{"compound": "AsGaIn2Sb2", "space_group": "P-4m2, tetragonal", "system": "neutral point defect Ga_In (site 1 of 2), 24-atom cell", "method": "r²SCAN", "average outward relaxation of the first-neighbor shell around the defect [Å]": -0.137, "greatest distance moved by any host atom [Å]": 0.139}
{"compound": "La2Zr2O5Te2", "space_group": "I4/mmm", "system": "neutral La-on-Zr antisite, 33-atom cell", "method": "r²SCAN", "average outward relaxation of the first-neighbor shell around the defect [Å]": 0.232, "greatest distance moved by any host atom [Å]": 0.353}
{"compound": "Cs3PS3", "space_group": "R3m", "system": "neutral Cs vacancy, 28-atom cell", "method": "HSE06", "average outward relaxation of the first-neighbor shell around the defect [Å]": -0.063, "greatest distance moved by any host atom [Å]": 0.433}
{"compound": "CFFrO3Pb", "space_group": "P-6m2, hexagonal", "system": "neutral point defect v_Fr, 28-atom cell", "method": "r²SCAN", "average outward relaxation of the first-neighbor shell around the defect [Å]": 0.014, "greatest distance moved by any host atom [Å]": 0.257}